Calculated properties

Al2In2AsSb3 (No. 5) | OFR2 | formation enthalpy: -0.25 eV atom⁻¹
ScIn2CrO6 (No. 146) | DFT-HSE06 | formation enthalpy: -2.29 eV atom⁻¹
Ta4GaB (No. 124) | DFT (LDA) (remark: doubtful: it includes the strain energy of another functional's geometry) | formation enthalpy: -0.43 eV atom⁻¹
Zr2TiC2 (No. 12) | DFT-HSE06 (remark: doubtful: it includes the strain energy of another functional's geometry) | formation enthalpy: -0.86 eV atom⁻¹
Y3IrO7 (No. 20) | mBEEF (remark: not the ground state; doubtful: it includes the strain energy of another functional's geometry) | formation enthalpy: -2.95 eV atom⁻¹
ordered Mg0.5Cd0.5S (No. 33) | SCAN (remark: doubtful: it includes the strain energy of another functional's geometry) | formation enthalpy: -1.23 eV atom⁻¹
Ti2Ni2Ga (No. 127) | SOGGA (remark: doubtful: it includes the strain energy of another functional's geometry) | formation enthalpy: -0.52 eV atom⁻¹
SrGaNbO5 (No. 15) | DFT-PBEsol | formation enthalpy: -2.70 eV atom⁻¹
SrCaIn2Al2Te5Se3 (No. 1) | DFT-PBEsol | formation enthalpy: -0.85 eV atom⁻¹
Mo2TaNbAs6 (Cm) | DFT-HSE06 (remark: doubtful: it includes the strain energy of another functional's geometry) | formation enthalpy: -0.39 eV atom⁻¹
β-HCoO2 | DFT-PBEsol | formation enthalpy: -1.14 eV atom⁻¹
Al3Ga5P4As4 (No. 2) | DFT (LDA) (remark: doubtful: it includes the strain energy of another functional's geometry) | formation enthalpy: -0.13 eV atom⁻¹
Sc3Ru2Au (P4/mmm) | MACE-MPA-0 (machine-learned potential) | formation enthalpy: -0.70 eV atom⁻¹
Zr2TiNbN4 (P-6m2) | DFT-HSE06 (remark: doubtful: it includes the strain energy of another functional's geometry) | formation enthalpy: -1.60 eV atom⁻¹
MnNbO4 (No. 119) | DFT-PBEsol | formation enthalpy: -2.27 eV atom⁻¹
Pd2Cd3In3 (No. 38) | N12 (remark: doubtful: it relaxed to a cell whose proportions differ from the given one's by over 8%) | formation enthalpy: -0.29 eV atom⁻¹